DFT results

| formula | symmetry | theory | calculated band gap [eV] |
|---|---|---|---|
| ordered Hf0.25Zr0.25Ti0.5O2 | No. 3 | r2SCAN0 | 5.85 |